Computed values

[HSE06 ΔSCF on r2SCAN+rVV10 geometries] hydroxylated (-111) surface of monoclinic HfO2 with 2.3 terminal and 2.3 bridging OH groups per nm², surface Hf atom (bonded to 6 O, and to Br of the adsorbate; 1.8 Å below the adsorbate-free surface's top heavy atom; one of 3 alike) beside reacted HfBr4 (split into Br3Hf (on Hf and O) and Br (on Hf)), coverage 0.76 per nm² (remark: its lab check passed, but had no case like this; other products may be lower; less sure for a transition metal in a compound): core-level Hf 4f7/2 binding-energy shift (relative to the substrate's own line) = 0.15 eV